First-principles data

LaOH [F-43m], (110) surface, 11.9 Å film; r2SCAN+rVV10; ionisation energy 4.6 eV
Ga3Al2P3Sb2 [R3m], (11-20) surface, 4.0 Å film; HSE06 hybrid DFT; ionisation energy 5.8 eV
K2NaCrH6 [Fm-3m], (110) surface, 8.5 Å film; DFT (PBEsol); ionisation energy 4.1 eV
CdAt2 [P-3m1], freestanding sheet, 1 layer; DFT-LDA; ionisation energy 6.1 eV
Ag2SnSTe2 [Cmc21], (100) surface, 13.2 Å film; r2SCAN meta-GGA; ionisation energy 5.1 eV
W2TiSiC4 [P3m1], (11-20) surface, 8.0 Å film; HSE06 hybrid DFT; ionisation energy 4.6 eV
CdGePAs [Cc], (010) surface, 16.5 Å film; r2SCAN meta-GGA; ionisation energy 5.4 eV
Cu2HgSiSSe3 [Cm], (010) surface, 8.0 Å film; r2SCAN meta-GGA; ionisation energy 5.8 eV
Ga2TeS, tin replacing gallium (Sn_Ga) (next to 1 Ga and 3 Te) in a sheet, 1 in 18; HSE06 hybrid DFT (remark: doubtful); ionisation energy 3.9 eV
InGaSe3 [P21/m], freestanding sheet, 2 layers; r2SCAN+D3(BJ); ionisation energy 6.2 eV
Cs2S [Pnma], (110) surface, 13.5 Å film; DFT-LDA; ionisation energy 2.8 eV
ZnPS3, cadmium replacing zinc (Cd_Zn) in a sheet, 1 in 6; DFT (PBEsol); ionisation energy 6.3 eV
AgCl (silver chloride), slab model of the (001) surface, about 8 Å thick, with Na for the outermost Ag; HSE06 hybrid DFT; ionisation energy 5.7 eV
Si2Se, neutral silicon-on-selenium antisite defect (Si_Se) in a sheet, 24-atom cell; r2SCAN meta-GGA; ionisation energy 5.1 eV
KBr3 (potassium tribromide) [R-3m], (10-10) surface, 10.7 Å film; r2SCAN meta-GGA; ionisation energy 6.3 eV
AlB2PAs2 [Imm2], (100) surface, 8.8 Å film; SCAN; ionisation energy 5.6 eV
MoSSe, phosphorus replacing selenium (P_Se) in a sheet, 1 in 12; HSE06 hybrid DFT; ionisation energy 6.0 eV
CsTlTe [P3m1], (11-20) surface, 9.9 Å film; r2SCAN meta-GGA; ionisation energy 3.8 eV
NaGaO2 [I-42d], (110) surface, 5.5 Å film; SCAN; ionisation energy 5.7 eV
SnZnTe2 [P63mc], freestanding sheet, 2 layers; r2SCAN meta-GGA (remark: doubtful); ionisation energy 5.9 eV
Pb2SnSTe2 [P-3m1], (11-20) surface, 8.8 Å film; HSE06 hybrid DFT; ionisation energy 4.7 eV
Ca2NCl (calcium nitride chloride) [P63/mmc], (11-20) surface, 7.2 Å film; HSE06 hybrid DFT; ionisation energy 3.7 eV
K2PtH4 [P42/mnm], (100) surface, 13.9 Å film; HSE06 hybrid DFT; ionisation energy 5.5 eV
CdZnO2 [Cmc21], (010) surface, 19.0 Å film; r2SCAN meta-GGA; ionisation energy 5.5 eV
HfTiS4 [C2/m], freestanding sheet, 4 layers; r2SCAN+D3(BJ); ionisation energy 6.4 eV
YScCTe [P63mc], (11-20) surface, 9.2 Å film; GAM; ionisation energy 4.3 eV
Ge2Si5C [Cm], (010) surface, 9.2 Å film; SOGGA; ionisation energy 4.7 eV
RbNbCl6 [R-3m], (11-20) surface, 19.2 Å film; HSE06 hybrid DFT; ionisation energy 8.3 eV
CdZn4S5 [Imm2], (100) surface, 7.7 Å film; r2SCAN+D4; ionisation energy 6.3 eV
HfGeSe [P4/nmm], (100) surface, 7.4 Å film; HSE06 hybrid DFT; ionisation energy 4.6 eV
KHBr2 [I4/mcm], (100) surface, 7.3 Å film; r2SCAN meta-GGA; ionisation energy 7.3 eV
BaCu2Se2 [P-3m1], (11-20) surface, 6.3 Å film; HSE06 hybrid DFT; ionisation energy 3.9 eV